## intermediate complex in the ligand exchange BBr$_3$ + AlI$_3$ → BBr$_2$I + AlBrI$_2$ in the gas phase, singlet spin state, old bonds retained alongside the new
ωB97X-D3(BJ) results
Al-Br bond distance (bond that forms during the reaction): 2.42 Å
bond order (Mayer) of the Al–Br bond formed on going from reactants to products: 0.72

## intermediate complex in the ligand exchange Ti(CH$_3$)$_2$Br$_2$ + Al(CH$_3$)$_3$ → Ti(CH$_3$)$_3$Br + Al(CH$_3$)$_2$Br in the gas phase, singlet spin state, old bonds retained alongside the new
ωB97X-D3(BJ) results
Al-Br bond distance (bond that forms during the reaction): 2.43 Å
bond order (Mayer) of the Al–Br bond formed on going from reactants to products: 0.58